First-principles data

InGaZnO4 (amorphous, low density, 4.75 g/cm³), O atom (bonded to 3 In and 1 Zn; to 2 In and 1 Zn without the defect; 3.85 Å from the defect) at interstitial H (charge -1; as a hydroxyl; nearest metals Zn at 2.4 Å, In at 2.6 Å, In at 2.6 Å, In at 2.9 Å and Zn at 3.2 Å) / r2SCAN (remark: not checked against measurements; a learned potential made the glass; it may ionize in a larger cell; metals trap two of the electrons, and in HSE06 such forms are almost never as stable as charge +1; without the cell's charged background, about 0.2 eV higher per unit of positive charge; with the core hole its sign may differ) / O 1s binding energy shift in the initial-state approximation, relative to the O mean in the pristine film -0.41 eV / defect-induced initial-state shift in the O 1s binding energy of the same atom 0.18 eV
amorphous In-Zn-O with In:Zn = 1:3, O atom (bonded to 2 In and 2 Zn; 2.96 Å from the defect) at interstitial H (charge -1; as H on metal; nearest metals Zn at 1.6 Å, Zn at 1.9 Å, In at 2.9 Å, Zn at 3.0 Å and Zn at 3.0 Å) / r2SCAN (remark: not checked against measurements; a learned potential made the glass; usually not the lowest form at this charge; without the cell's charged background, about 0.2 eV higher per unit of positive charge; with the core hole its sign may differ) / O 1s binding energy shift in the initial-state approximation, relative to the O mean in the pristine film 0.15 eV / defect-induced initial-state shift in the O 1s binding energy of the same atom -0.02 eV
amorphous In-Ga-Zn-O (In:Ga:Zn = 1:2:1), O atom (bonded to 2 In, 1 Ga and 1 Zn; to 1 In, 1 Ga and 1 Zn without the defect; 3.11 Å from the defect) at interstitial H (charge -1; as a hydroxyl; nearest metals Zn at 2.3 Å, Ga at 2.4 Å, Zn at 2.9 Å, In at 2.9 Å and Ga at 3.0 Å) / r2SCAN (remark: not checked against measurements; a learned potential made the glass; metals trap two of the electrons, and in HSE06 such forms are almost never as stable as charge +1; includes a lasting rearrangement of the glass; without the cell's charged background, about 0.2 eV higher per unit of positive charge; with the core hole its sign may differ) / O 1s binding energy shift in the initial-state approximation, relative to the O mean in the pristine film -0.08 eV / defect-induced initial-state shift in the O 1s binding energy of the same atom 0.34 eV
amorphous In-Ga-Zn-O (In:Ga:Zn = 1:1:4), O atom (bonded to 1 In, 1 Ga and 2 Zn; 3.19 Å from the defect) at an O vacancy (charge +2; the missing O was bonded to 2 Ga and 1 Zn; nearest metals Zn at 2.6 Å, Ga at 3.0 Å, Zn at 3.1 Å, Ga at 3.1 Å and In at 3.1 Å) / r2SCAN (remark: not checked against measurements; a learned potential made the glass; includes a lasting rearrangement of the glass; without the cell's charged background, about 0.2 eV higher per unit of positive charge; with the core hole its sign may differ) / O 1s binding energy shift in the initial-state approximation, relative to the O mean in the pristine film 0.80 eV / defect-induced initial-state shift in the O 1s binding energy of the same atom 0.05 eV
amorphous In-Ga-Zn oxide (In:Ga:Zn = 3:1:1), O atom (bonded to 3 In and 1 Ga; 2.54 Å from the defect) at an O vacancy holding one H (charge +1; as H on metal; the missing O was bonded to 3 In and 1 Ga; nearest metals Ga at 2.0 Å, In at 2.3 Å, In at 2.4 Å, In at 2.5 Å and In at 2.9 Å) / r2SCAN (remark: not checked against measurements; a learned potential made the glass; without the cell's charged background, about 0.2 eV higher per unit of positive charge; with the core hole its sign may differ) / O 1s binding energy shift in the initial-state approximation, relative to the O mean in the pristine film 0.37 eV / defect-induced initial-state shift in the O 1s binding energy of the same atom 0.34 eV
amorphous In-Ga-Zn-O (In:Ga:Zn = 1:3:2), O atom (bonded to 2 In, 1 Ga and 1 Zn; 3.76 Å from the defect) at interstitial H (charge -1; as a hydroxyl; nearest metals Ga at 2.4 Å, In at 2.7 Å, In at 2.8 Å, Ga at 3.1 Å and Zn at 3.4 Å) / r2SCAN (remark: not checked against measurements; a learned potential made the glass; metals trap two of the electrons, and in HSE06 such forms are almost never as stable as charge +1; without the cell's charged background, about 0.2 eV higher per unit of positive charge; with the core hole its sign may differ) / O 1s binding energy shift in the initial-state approximation, relative to the O mean in the pristine film -0.37 eV / defect-induced initial-state shift in the O 1s binding energy of the same atom -0.47 eV
amorphous In-Ga-Zn-O (In:Ga:Zn = 2:1:1), O atom (bonded to 3 In and 1 Zn; 3.45 Å from the defect) at an O vacancy (charge +2; the missing O was bonded to 2 In, 1 Ga and 1 Zn; nearest metals Zn at 2.2 Å, Ga at 2.4 Å, In at 2.4 Å, In at 2.6 Å and Zn at 3.5 Å) / r2SCAN (remark: not checked against measurements; a learned potential made the glass; without the cell's charged background, about 0.2 eV higher per unit of positive charge; with the core hole its sign may differ) / O 1s binding energy shift in the initial-state approximation, relative to the O mean in the pristine film 0.13 eV / defect-induced initial-state shift in the O 1s binding energy of the same atom 0.21 eV
amorphous Ga-Zn-O with Ga:Zn = 5:1, O atom (bonded to 2 Ga and 1 Zn; 2.88 Å from the defect) at interstitial H (charge -1; as H on metal; nearest metals Ga at 1.7 Å, Ga at 2.0 Å, Ga at 2.5 Å, Zn at 2.9 Å and Ga at 3.1 Å) / r2SCAN (remark: not checked against measurements; a learned potential made the glass; usually not the lowest form at this charge; without the cell's charged background, about 0.2 eV higher per unit of positive charge; with the core hole its sign may differ) / O 1s binding energy shift in the initial-state approximation, relative to the O mean in the pristine film -0.04 eV / defect-induced initial-state shift in the O 1s binding energy of the same atom -0.09 eV
amorphous In-Ga-Zn oxide (In:Ga:Zn = 2:3:1), O atom (bonded to 2 Ga and 1 Zn; 2.98 Å from the defect) at interstitial H (charge -1; as H on metal; nearest metals Zn at 1.6 Å, Ga at 2.6 Å, Ga at 2.7 Å, Ga at 3.1 Å and Ga at 3.1 Å) / r2SCAN (remark: not checked against measurements; a learned potential made the glass; usually not the lowest form at this charge; without the cell's charged background, about 0.2 eV higher per unit of positive charge; with the core hole its sign may differ) / O 1s binding energy shift in the initial-state approximation, relative to the O mean in the pristine film -0.61 eV / defect-induced initial-state shift in the O 1s binding energy of the same atom -0.09 eV
amorphous In-Ga oxide (In:Ga = 1:5), O atom (bonded to 3 Ga; 3.36 Å from the defect) at interstitial H (charge -1; as H on metal; nearest metals Ga at 1.7 Å, In at 2.0 Å, Ga at 3.1 Å, Ga at 3.2 Å and Ga at 3.2 Å) / r2SCAN (remark: not checked against measurements; a learned potential made the glass; usually not the lowest form at this charge; includes a lasting rearrangement of the glass; without the cell's charged background, about 0.2 eV higher per unit of positive charge; with the core hole its sign may differ) / O 1s binding energy shift in the initial-state approximation, relative to the O mean in the pristine film -0.05 eV / defect-induced initial-state shift in the O 1s binding energy of the same atom -0.03 eV
amorphous In-Ga-O with In:Ga = 3:1, O atom (bonded to 3 In; 3.48 Å from the defect) at an O vacancy (charge 0; the missing O was bonded to 2 In and 1 Ga; nearest metals Ga at 1.6 Å, In at 2.2 Å, In at 2.6 Å, Ga at 3.0 Å and In at 3.6 Å) / r2SCAN (remark: not checked against measurements; a learned potential made the glass; with the core hole its sign may differ) / O 1s binding energy shift in the initial-state approximation, relative to the O mean in the pristine film 0.16 eV / defect-induced initial-state shift in the O 1s binding energy of the same atom 0.16 eV
amorphous Ga-Zn oxide (Ga:Zn = 1:5), O atom (neighbours Zn at 1.90 Å (which has 3 O), Zn at 1.92 Å (3 O), Zn at 1.97 Å (4 O), Zn at 2.08 Å (4 O); 2.61 Å from the defect) at an O vacancy (charge +2; the missing O was bonded to 1 Ga and 3 Zn; nearest metals Zn at 2.3 Å, Zn at 2.4 Å, Ga at 2.7 Å, Zn at 2.7 Å and Zn at 3.2 Å) / r2SCAN (remark: not checked against measurements; a learned potential made the glass; without the cell's charged background, about 0.2 eV higher per unit of positive charge; with the core hole its sign may differ) / O 1s binding energy shift in the initial-state approximation, relative to the O mean in the pristine film 1.43 eV / defect-induced initial-state shift in the O 1s binding energy of the same atom 0.87 eV
amorphous In-Ga oxide (In:Ga = 1:2), O atom (bonded to 1 In and 2 Ga; to 3 Ga without the defect; 2.80 Å from the defect) at interstitial H (charge -1; as H on metal; nearest metals Ga at 1.5 Å, Ga at 2.2 Å, Ga at 2.8 Å, Ga at 3.1 Å and Ga at 3.7 Å) / r2SCAN (remark: not checked against measurements; a learned potential made the glass; usually not the lowest form at this charge; includes a lasting rearrangement of the glass; without the cell's charged background, about 0.2 eV higher per unit of positive charge; with the core hole its sign may differ) / O 1s binding energy shift in the initial-state approximation, relative to the O mean in the pristine film -0.64 eV / defect-induced initial-state shift in the O 1s binding energy of the same atom -0.18 eV
amorphous Ga2O3, O atom (bonded to 3 Ga; 2.90 Å from the defect) at an O vacancy (charge 0; the missing O was bonded to 4 Ga; nearest metals Ga at 1.4 Å, Ga at 2.0 Å, Ga at 2.1 Å, Ga at 2.2 Å and Ga at 3.4 Å) / r2SCAN (remark: not checked against measurements; a learned potential made the glass; with the core hole its sign may differ) / O 1s binding energy shift in the initial-state approximation, relative to the O mean in the pristine film -0.27 eV / defect-induced initial-state shift in the O 1s binding energy of the same atom -0.33 eV
amorphous In-Ga-Zn-O (In:Ga:Zn = 5:1:6), O atom (bonded to 2 In and 2 Zn; 2.53 Å from the defect) at interstitial H (charge -1; as a hydroxyl; nearest metals Zn at 2.3 Å, In at 2.6 Å, In at 2.8 Å, Zn at 2.9 Å and In at 2.9 Å) / r2SCAN (remark: not checked against measurements; a learned potential made the glass; it may ionize in a larger cell; metals trap two of the electrons, and in HSE06 such forms are almost never as stable as charge +1; without the cell's charged background, about 0.2 eV higher per unit of positive charge; with the core hole its sign may differ) / O 1s binding energy shift in the initial-state approximation, relative to the O mean in the pristine film 0.05 eV / defect-induced initial-state shift in the O 1s binding energy of the same atom 0.01 eV
amorphous Ga-Zn-O with Ga:Zn = 1:1, O atom (neighbours Ga at 1.86 Å (which has 4 O), Ga at 1.89 Å (4 O), Zn at 1.96 Å (4 O); 3.16 Å from the defect) at an O vacancy (charge +2; the missing O was bonded to 2 Ga and 1 Zn; nearest metals Zn at 2.7 Å, Ga at 2.7 Å, Ga at 3.1 Å, Zn at 3.7 Å and Ga at 3.8 Å) / r2SCAN (remark: not checked against measurements; a learned potential made the glass; without the cell's charged background, about 0.2 eV higher per unit of positive charge; with the core hole its sign may differ) / O 1s binding energy shift in the initial-state approximation, relative to the O mean in the pristine film 0.66 eV / defect-induced initial-state shift in the O 1s binding energy of the same atom 0.27 eV
amorphous In-Ga-Zn-O (In:Ga:Zn = 3:1:2), O atom (bonded to 1 In and 2 Ga; 3.94 Å from the defect) at interstitial H (charge -1; as H on metal; nearest metals In at 1.7 Å, Ga at 1.9 Å, Zn at 2.9 Å, Ga at 3.0 Å and Ga at 3.2 Å) / r2SCAN (remark: not checked against measurements; a learned potential made the glass; usually not the lowest form at this charge; without the cell's charged background, about 0.2 eV higher per unit of positive charge; with the core hole its sign may differ) / O 1s binding energy shift in the initial-state approximation, relative to the O mean in the pristine film 0.09 eV / defect-induced initial-state shift in the O 1s binding energy of the same atom -0.46 eV
amorphous In-Ga-Zn-O (In:Ga:Zn = 4:2:3), O atom (bonded to 3 In; to 4 In without the defect; 2.26 Å from the defect) at an O vacancy (charge +2; the missing O was bonded to 2 In, 1 Ga and 1 Zn; nearest metals In at 2.0 Å, Zn at 2.3 Å, Ga at 2.3 Å, In at 2.7 Å and In at 3.4 Å) / r2SCAN (remark: not checked against measurements; a learned potential made the glass; the structure isn't a minimum in HSE06; without the cell's charged background, about 0.2 eV higher per unit of positive charge; with the core hole its sign may differ) / O 1s binding energy shift in the initial-state approximation, relative to the O mean in the pristine film -0.24 eV / defect-induced initial-state shift in the O 1s binding energy of the same atom 0.23 eV
amorphous In-Ga-Zn-O (In:Ga:Zn = 1:4:1), O atom (bonded to 2 Ga and 1 Zn; 3.98 Å from the defect) at an O vacancy holding one H (charge +1; as H on metal; the missing O was bonded to 3 Ga; nearest metals Ga at 1.8 Å, Ga at 2.0 Å, Ga at 2.1 Å, Ga at 2.8 Å and Ga at 3.4 Å) / r2SCAN (remark: not checked against measurements; a learned potential made the glass; without the cell's charged background, about 0.2 eV higher per unit of positive charge; with the core hole its sign may differ) / O 1s binding energy shift in the initial-state approximation, relative to the O mean in the pristine film -0.04 eV / defect-induced initial-state shift in the O 1s binding energy of the same atom -0.01 eV
amorphous In-Ga-Zn oxide (In:Ga:Zn = 1:3:6), O atom (bonded to 1 In and 2 Zn; 2.85 Å from the defect) at interstitial H (charge -1; as H on metal; nearest metals Zn at 1.7 Å, In at 1.8 Å, In at 2.7 Å, Zn at 3.3 Å and In at 3.4 Å) / r2SCAN (remark: not checked against measurements; a learned potential made the glass; usually not the lowest form at this charge; without the cell's charged background, about 0.2 eV higher per unit of positive charge; with the core hole its sign may differ) / O 1s binding energy shift in the initial-state approximation, relative to the O mean in the pristine film -0.55 eV / defect-induced initial-state shift in the O 1s binding energy of the same atom 0.06 eV
amorphous In-Ga-Zn-O (In:Ga:Zn = 1:1:2), O atom (bonded to 2 Ga and 2 Zn; 3.44 Å from the defect) at interstitial H (charge -1; as a hydroxyl; nearest metals Zn at 2.3 Å, Zn at 2.3 Å, Ga at 2.5 Å, Ga at 2.8 Å and In at 3.0 Å) / r2SCAN (remark: not checked against measurements; a learned potential made the glass; metals trap two of the electrons, and in HSE06 such forms are almost never as stable as charge +1; without the cell's charged background, about 0.2 eV higher per unit of positive charge; with the core hole its sign may differ) / O 1s binding energy shift in the initial-state approximation, relative to the O mean in the pristine film -0.32 eV / defect-induced initial-state shift in the O 1s binding energy of the same atom -0.35 eV
amorphous Ga-Zn-O with Ga:Zn = 2:1, O atom (bonded to 2 Ga and 1 Zn; 3.80 Å from the defect) at an O vacancy (charge 0; the missing O was bonded to 1 Ga and 2 Zn; nearest metals Zn at 1.3 Å, Ga at 1.8 Å, Zn at 2.8 Å, Ga at 3.0 Å and Zn at 3.1 Å) / r2SCAN (remark: not checked against measurements; a learned potential made the glass; includes a lasting rearrangement of the glass; with the core hole its sign may differ) / O 1s binding energy shift in the initial-state approximation, relative to the O mean in the pristine film -0.39 eV / defect-induced initial-state shift in the O 1s binding energy of the same atom -0.23 eV
amorphous In-Ga-Zn-O (In:Ga:Zn = 10:1:1), O atom (bonded to 2 In and 1 Ga; 3.21 Å from the defect) at interstitial H (charge +1; as a hydroxyl; nearest metals In at 2.6 Å, In at 2.7 Å, In at 2.8 Å, Ga at 3.0 Å and In at 3.2 Å) / r2SCAN (remark: not checked against measurements; a learned potential made the glass; without the cell's charged background, about 0.2 eV higher per unit of positive charge; with the core hole its sign may differ) / O 1s binding energy shift in the initial-state approximation, relative to the O mean in the pristine film 0.25 eV / defect-induced initial-state shift in the O 1s binding energy of the same atom -0.04 eV